r2SCAN meta-GGA gives Hf3Zr3VBi2 (No. 189) a net moment of 0.12 μB/atom. r2SCAN meta-GGA predicts that WMo2Fe (No. 35) has a net moment of 0.00 μB/atom. r2SCAN meta-GGA predicts that Ti2NiRhSb2 (No. 160) has a net moment of 0.00 μB/atom. r2SCAN+U predicts that CaFeV(P2O7)2 (P1) has a net moment of 0.14 μB/atom. r2SCAN meta-GGA gives Fe4CoNi7 (P-1) a net moment of 1.54 μB/atom. r2SCAN+rVV10 predicts that PdHBr4 (C2/c) has a net moment of 0.17 μB/atom. r2SCAN meta-GGA gives Sc5TiAl4 (No. 123) a net moment of 0.00 μB/atom. r2SCAN+rVV10 gives Ba4ZnGa (P4/mmm) a net moment of 0.04 μB/atom. r2SCAN+rVV10 gives C20H14CuN10O14S4 (No. 2) a net moment of 0.02 μB/atom. r2SCAN+U gives KUNb6Cl18 (No. 146) a net moment of 0.12 μB/atom. r2SCAN+U predicts that BaLaMnSnO6 (No. 8) has a net moment of 0.40 μB/atom. r2SCAN meta-GGA predicts that GdMgPd (P-62m) has a net moment of 2.54 μB/atom.